{"formula": "L10 AuCu", "sg": "P4/mmm", "case": "(110) surface, 4.0 Å film", "xc": "DFT (LDA)", "electron work function [eV]": 5.40}
{"formula": "EuCo9Si2", "sg": "I41/amd", "xc": "DFT (r2SCAN)", "remark": "doubtful", "DOS within ~0.4 eV of E_F [states/eV per atom]": 1.373, "spin polarisation in the vicinity of the Fermi level [%]": -5.31}
{"formula": "cadmium zinc telluride CdZn2Te3", "sg": "No. 156", "xc": "DFT (PBE)", "formation energy from the elements [eV/atom]": -0.45}
{"formula": "Al2SbP", "sg": "No. 8", "xc": "DFT (r2SCAN)", "formation energy referenced to the F-43m phases of AlP and AlSb [meV/atom]": 50.76}
{"formula": "cobalt boride CoB", "sg": "No. 62", "case": "(010) surface plane, 9.1 Å film", "xc": "DFT (LDA)", "remark": "doubtful: it includes the strain energy of another functional's geometry", "surface energy [J/m²]": 3.69}
{"formula": "calcium zinc oxide Ca4ZnO5", "sg": "No. 87", "case": "Ga_{Ca} center, 8.33% Ga", "xc": "DFT (PBE)", "net magnetic moment of the simulation cell (spin only) [μ_B]": 0.925, "maximum local spin moment [μ_B]": 0.284}
{"formula": "Al3GaAs4", "sg": "P-43m", "xc": "hybrid DFT (HSE06)", "calculated VBM–CBM gap [eV]": 1.80, "experiment": "Ga0.25Al0.75As (alloy, F-43m): band gap = 2.0 eV (300 K, indirect, Schottky barrier photoresponse)"}
{"formula": "rock-salt TiN", "sg": "Fm-3m", "case": "(001) surface, 12.7 Å film", "xc": "DFT (PBEsol)", "remark": "doubtful: it includes the strain energy of another functional's geometry", "surface energy [J/m²]": 1.51}
{"formula": "PdNi3", "sg": "P4/mmm", "xc": "DFT (r2SCAN)", "remark": "doubtful: the average over energy may be far from the value at the Fermi level itself, and can even change the other way", "spin polarisation in the vicinity of the Fermi level [%]": -73.54}
{"formula": "FeCo3 intermetallic", "sg": "No. 15", "xc": "MACE-MPA-0 (machine-learned potential)", "lowest q = 0 optical phonon frequency ν_opt (minus sign if imaginary) [cm^-1]": 98.57}
{"formula": "Pb2O3", "sg": "P21/c", "case": "(010) surface, 8.6 Å film", "xc": "DFT (PBE)", "calculated VBM–CBM gap [eV]": 0.99}
{"formula": "Li2ClI", "sg": "R-3m", "case": "(11-20) surface, 10.0 Å film", "xc": "DFT (r2SCAN)", "electron affinity [eV]": 1.81}
{"formula": "γ-Ge3N4", "case": "Ga_{Ge} center (4-fold site), 1 in 12", "xc": "DFT (LDA)", "a-axis length [Å]": 8.194, "average nearest-neighbor distance at the 4-coordinate dopant site [Å]": 1.926, "relative change in volume per atom [%]": 0.699}
{"formula": "cubic perovskite MnKF3", "sg": "No. 221", "xc": "DFT (PBE)", "remark": "not the ground state", "a-axis length [Å]": 4.265, "experiment": "a = 4.19 Å"}
{"formula": "Al2In2Se3Te3", "case": "Te_{In}^× center (5-fold site) in a sheet, 20-atom cell", "xc": "DFT (PBE)", "remark": "doubtful", "electron work function [eV]": 4.79}
{"formula": "HfZr2N3", "sg": "P-3m1", "xc": "DFT (r2SCAN)", "DOS within ~0.4 eV of E_F [states/eV per atom]": 0.299}
{"formula": "SrMg3Se4", "sg": "Pm-3m", "xc": "PET-OMAD-S (machine-learned potential)", "formation energy from the elements [eV/atom]": -1.34}
{"formula": "HfRh3 intermetallic", "sg": "No. 221", "case": "H_{i}^× center, 32-atom cell, Rh-rich", "xc": "TPSS", "remark": "doubtful: it includes the strain energy of another functional's geometry", "formation enthalpy [eV]": -0.45}
{"formula": "MoTaS2Se2", "sg": "No. 187", "case": "Sb_{S} center, under -3% of biaxial strain in the (0001) plane (on the ordered crystal's own axes), 1 in 8", "xc": "rev-vdW-DF2", "remark": "doubtful", "DOS within ~0.4 eV of E_F [states/eV per atom]": 0.586}
{"formula": "hafnium zirconium tantalum sulfide HfZr2TaS8", "case": "V_{S}^× center (site 2 of 4) in a sheet, 24-atom cell, from the pure elements", "xc": "DFT (PBEsol)", "formation enthalpy [eV]": 2.89}
{"formula": "aluminum zirconium carbide Al4Zr3C6", "sg": "No. 166", "case": "P_{C} center (next to 6 Zr), 16.7% P", "xc": "DFT (r2SCAN)", "DOS within ~0.4 eV of E_F [states/eV per atom]": 0.183}
{"formula": "Ga2InAsSb2", "sg": "I-4m2", "case": "(100) surface, 8.3 Å film", "xc": "PBE+D3", "DOS within ~0.2 eV of E_F [states/eV per atom]": 0.452}
{"formula": "aluminum nitride AlN", "case": "(10-10) surface plane, 13.5 Å film", "xc": "DFT (PBE)", "electron affinity [eV]": 2.96, "experiment": "AlN (P63mc): electron affinity = 1.9 eV"}
{"formula": "CaMg2", "sg": "P63/mmc", "case": "(10-10) surface, 16.1 Å film", "xc": "DFT (PBEsol)", "avg. NN distance r_NN [Å]": 3.213, "film thickness measured between the outermost atomic centers [Å]": 14.52, "separation of the closest pair of atoms [Å]": 3.035}